[HSE03] Mg5Zn (R32), neutral Mg-on-Zn antisite (MgZn), 48-site supercell (remark: doubtful): density of electronic states g(E) within roughly 0.4 eV on either side of the Fermi level = 0.299 states/eV per atom